Computed values

Calculations on the band of the rock of SiH2 bonded to Ge and Si (mixed with the rock of SiH3 bonded to Si; one mode per cell) at the reacting site after the step Si2H6(g) → Si2H5* + H* (at two bonded surface atoms (bare Ge and bare Ge)) on Si(110) surface with all other sites capped by H (slab model with a cell area of 1.3 nm²) with DFT-PBEsol (remark: not checked against measurements; the product may have lower forms; less sure, as it couples to atoms that were held) yield an infrared intensity per cell for polarization perpendicular to the surface of 0.5 km/mol.
Calculations on the band of the O-H stretch of weakly hydrogen-bonded OH bonded to Hf and Si (one mode per cell) at the reacting site after the step B-O-H* + HfCl4 → B-O-HfCl3* + HCl (earlier: BCl3 binds at O-H and loses Cl as HCl, then H2O replaces the grafted group's Cl with OH, releasing HCl (twice)) on α-cristobalite SiO2(101) slab bearing 4.9 single silanols (≡Si-OH) per square nanometer of surface (slab model with a cell area of 1.6 nm²) with r2SCAN+rVV10 (remark: not checked against measurements; the product may have lower forms) yield an infrared intensity per cell for polarization perpendicular to the surface of 44 km/mol.
Calculations on the band of the antisymmetric deformation of CH3 bonded to Ru and Si (mixed with the antisymmetric deformation of CH3 bonded to Si; the higher in wavenumber of 2 such; 2 modes per cell) at the reacting site after the step SiHMe3 → SiMe3* + H* on bare Ru(0001) surface (slab model with a cell area of 1.0 nm²) with DFT-PBEsol (remark: not checked against measurements; the product may have lower forms) yield an infrared intensity per cell for polarization perpendicular to the surface of 0.8 km/mol.
Calculations on the band of the bend of OH bonded to Ga and In (the higher in wavenumber of 2 such; one mode per cell) at the reacting site after the step O-AlCl2* + H2O → O-AlCl(OH)* + HCl (earlier: AlCl3 monomer binds at O-H and loses Cl as HCl) on OH-terminated amorphous InGaZnO4 (6.9 OH nm⁻²) (slab model with a cell area of 1.2 nm²) with r2SCAN+rVV10 (remark: not checked against measurements; one small patch, and a learned potential made the glass; noisy force constants; the product may have lower forms) yield an infrared intensity per cell for polarization perpendicular to the surface of 7.1 km/mol.